Computed values

HSE06-D3(BJ)//r2SCAN+rVV10 gives the reaction O-H* + Hf(NMe2)4 → O-Hf(NMe2)3* + HNMe2 (Hf(NMe2)4 = tetrakis(dimethylamido)hafnium) at a full inhibitor layer of butanoic acid (bound by nPrCOOH + OH* → C4H7O2* + H2O; 3.4 per nm²), less one molecule per cell, on OH-terminated amorphous SiO$_2$ (4.1 OH nm⁻²) (lateral cell area: 1.45 nm²) (remark: not checked against measurements; from a constrained structure, not a true saddle; one patch of a glass that a learned potential made; the slab has a lower form; the true top may be higher) a transition-state energy referenced to the reactants at infinite separation of -0.73 eV and a reaction barrier from the adsorbed state of 0.19 eV.